Calculated properties

ωB97M-V/SMD//B3LYP-D4 with no outer waters run on aqueous [Ce(HO2)3(H2O)3], roughly tricapped trigonal prismatic, doublet, ligand bound by 3 O and 3 OH, protonated at coordinated O ×3; ligand, in any protonation state: peroxide finished: lowest Wiberg bond order from Ce to the ligand's O = 0.52, highest Wiberg bond order from Ce to the ligand's O = 0.54, lowest Wiberg bond order from Ce to the ligand's OH = 0.24, highest Wiberg bond order from Ce to the ligand's OH = 0.25, WBI_min(Ce–OH2) = 0.25, maximum cerium–water bond order (Wiberg) = 0.26